Simulation summary

[r²SCAN ΔSCF on r²SCAN+rVV10 geometries] low-cristobalite SiO2 (101) facet terminated by single silanols at 4.9/nm², surface O atom (bonded to Si, and to Sb of the adsorbate; 0.4 Å below the adsorbate-free surface's top heavy atom) beside the adsorbed product of the step O-Sb(NMe2)2* + H → O-Sb(NMe2)(NMeCH2)* + H2 (earlier: Sb(NMe2)3 binds at O-H and loses NMe2 as HNMe2), areal coverage of 0.61 per square nanometer (remark: its lab check passed, but had no case like this; the product may have lower forms): O 1s initial-state shift vs. the substrate line = -0.37 eV
[r²SCAN ΔSCF on r²SCAN+rVV10 geometries] clean (-111) face of ZrO2 in the monoclinic phase, O atom (bonded to C, and to Zr of the surface; O-C 1.16 Å, O-surface Zr 2.49 Å; one of 2 alike) of intact adsorbed dicobalt hexacarbonyl tert-butylacetylene, areal coverage of 0.75 per square nanometer (remark: not checked against measurements; at best metastable, as a reacted form is lower): initial-state part of the O 1s shift (relative to O bonded to C in gaseous CCTBA) = -0.03 eV
[r²SCAN ΔSCF on r²SCAN+rVV10 geometries] a-Si3N4 with 4.3 F/nm² and 4.3 NH/nm², O atom (in O2; bonded to O, and to N of the surface) of reacted O2 (split into O (on N) and O (on Si)), areal coverage of 0.86 per square nanometer (remark: not checked against measurements; one small patch, and a learned potential made the glass; the surface is metastable, as it has a lower form; other products may be lower): initial-state component of the O 1s binding energy shift with respect to O coordinated by 2 H atoms in gaseous H2O = 2.72 eV
[r²SCAN ΔSCF on r²SCAN+rVV10 geometries] hydroxylated (0001) surface of hexagonal La2O3 with 10.0 OH groups per nm², O atom (in C5H7O2; bonded to C, and to La of the surface) of reacted acetylacetone (enol) (split into C5H7O2 (on La) and H (on O)), areal coverage of 0.83 per square nanometer (remark: not checked against measurements; one of several forms of this termination; the surface is metastable, as it has a lower form; other products may be lower): initial-state part of the O 1s shift (relative to O bonded to C in gaseous Hacac) = -0.78 eV
[r²SCAN ΔSCF on r²SCAN+rVV10 geometries] fluorinated monoclinic HfO2(-111), with 18.3 F per nm², O atom (bonded to O, and to Hf of the surface) of intact adsorbed O3, coverage 0.76 per nm² (remark: not checked against measurements; the surface is metastable, as it has a lower form): O 1s XPS shift, initial-state part (ref. O bonded to O in O3 gas) = 1.73 eV